Simulation summary

We ran PBEsol+DMFT on Mo1 Pt4 W1 (Pmmm) (superlattice with a 1 + 1 repeat) and found that its calculated band gap is 0.00 eV.
We ran hybrid DFT (HSE06) on Ba1 C2 (C2/m) and found that its calculated band gap is 3.40 eV.
We ran DFT (PBEsol) on Cu1 Hf4 Pd1 (Cmmm) and found that its formation energy is -0.34 eV/atom.
When Co4 Ni1 Pd1 Zr4 (Pmmm) (superlattice with a 1 + 1 repeat) is calculated with EAM (force field), the volume is 15.9 Å³/atom.
When Al1 Pd1 (Pnma) is calculated with SOGGA11 (remark: doubtful: it includes the strain energy of another functional's geometry), the formation energy is -0.80 eV/atom. In experiments on Al1 Pd1 (phase not stated), the formation enthalpy is -39 kcal/mol (298 K).
We ran hybrid DFT (HSE06) on Ag2 In1 S4 Sc1 (I-4) (superlattice with a 1 + 1 repeat) and found that its volume is 24.6 Å³/atom.
When Ge1 Pd2 Si1 Ti2 (Pmn2<sub>1</sub>) is calculated with SevenNet-l3i5 (machine-learned potential), the volume is 15.4 Å³/atom.
When InGaAsSb (P2221) is calculated with HSE12, the calculated band gap is 0.47 eV.
When O4 Sn1 V1 (P-42<sub>1</sub>m) (superlattice with a 2 + 2 repeat) is calculated with DFT (PBEsol), the formation energy is -2.03 eV/atom.
We ran DFT (r2SCAN) on Ni4 Si1 (Cmmm) and found that its density is 7.622 g/cm³, its mean distance to the nearest neighbour is 2.251 Å, its lattice constant a is 3.628 Å, its lattice constant b is 8.888 Å, its lattice constant c is 3.552 Å and its mean distance from Ni to its 2 nearest neighbours is 2.253 Å.
We ran DFT (PBEsol) on PrFeGe2 (Cmcm) and found that its volume is 17.9 Å³/atom.
We ran PET-OMat-S (machine-learned potential) on Co2 Ir4 Mo1 Ta1 (C2) (superlattice with a 2 + 2 repeat) and found that its shear modulus (Hill average) is 153.3 GPa, its Young's modulus (Hill average) is 389.8 GPa, its Poisson's ratio (Hill average) is 0.272, its longitudinal speed of sound in a polycrystal is 5.324 km/s, its transverse speed of sound in a polycrystal is 2.981 km/s and its elastic Debye temperature is 409.8 K.